According to r2SCAN+rVV10, CsCu₂VBr₈ (space group C2/m) has a site moments (Cu) of -0.36 μB and a site moments (V) of 1.53 μB.

According to DFT-r2SCAN, Li₄GaRhO₆ (space group C2) has a site moments (Rh) of 0.90 μB.

At the DFT-r2SCAN level, CsNp(SO₄)₂ (space group P2₁/c) shows a site moments (Np) of 3.55 μB.

At the DFT-r2SCAN level, MnFe₅Al₆ (space group Cmmm) shows a site moments (Mn) of 3.03 μB.

According to r2SCAN+U, Na₂CePuBr₈ (space group P2/m) has a site moments (Ce) of 1.01 μB and a site moments (Pu) of 4.80 μB.

At the r2SCAN+rVV10 level, Ca₂EuP₂ (space group P-3m1) shows a site moments (Eu) of 6.85 μB and a site moments (P) of -0.05 μB.

According to DFT-r2SCAN, Nb₁₂NiAl₃ (space group Pmmm) has a site moments (Ni) of 0.14 μB.

According to DFT-r2SCAN, La5Ni2Sb (space group I4/mcm) has a site moments (Ni) of 0.13 μB.

According to DFT-r2SCAN, FeCo2Pt (space group I4/mmm) has a site moments (Fe) of 3.08 μB, a site moments (Co) of 2.05 μB and a site moments (Pt) of 0.42 μB.

According to r2SCAN+U, NaYPuCl6 (space group P-31c) has a site moments (Pu) of 5.52 μB.

According to DFT-r2SCAN, VFeAu (space group I4mm) has a site moments (V) of -1.78 μB and a site moments (Fe) of 2.89 μB.

According to DFT-r2SCAN, Gd₃BiRh₄O₁₄ (space group R-3m) has a site moments (Gd) of 6.83 μB.

At the r2SCAN+rVV10 level, Na₂CrHf₂Te₆ (space group C2/m) shows a site moments (Cr) of 3.60 μB and a site moments (Hf) of 0.08 μB.

At the r2SCAN+rVV10 level, KNp₂I₆ (space group P-31m) shows a site moments (Np) of 4.16 μB.

According to r2SCAN+U, K₂NaUBr₆ (space group P2₁/c) has a site moments (U) of 2.78 μB.

According to DFT-r2SCAN, CsCm2F8 (space group C2/m) has a site moments (Cm) of 6.04 μB.

According to DFT-r2SCAN, MnNi₂PdN (space group P4/mmm) has a site moments (Mn) of 3.30 μB, a site moments (Ni) of 0.50 μB, a site moments (Pd) of 0.31 μB and a site moments (N) of -0.07 μB.

According to DFT-r2SCAN, VCoNi₂ (space group I-4m2) has a site moments (V) of -0.79 μB and a site moments (Co) of 1.43 μB.

At the DFT-r2SCAN level, Fe₂CoPtN (space group P4/mmm) shows a site moments (Fe) of 2.77 μB, a site moments (Co) of 1.50 μB, a site moments (Pt) of 0.43 μB and a site moments (N) of 0.05 μB.

According to DFT-r2SCAN, NpPtPH (space group P3m1) has a site moments (Np) of 3.33 μB and a site moments (P) of -0.05 μB.

According to DFT-r2SCAN, Ca₂NiPd₃Ga₄ (space group P-4m2) has a site moments (Ni) of 0.18 μB.

According to r2SCAN+rVV10, LiEuBi (space group Pnma) has a site moments (Eu) of 6.92 μB and a site moments (Bi) of -0.06 μB.

At the DFT-r2SCAN level, CeAu₄Si₂ (space group Cmmm) shows a site moments (Ce) of 0.98 μB.

At the r2SCAN+U level, MnCrVO₄ (space group Imma) shows a site moments (Cr) of 2.44 μB and a site moments (V) of -1.53 μB.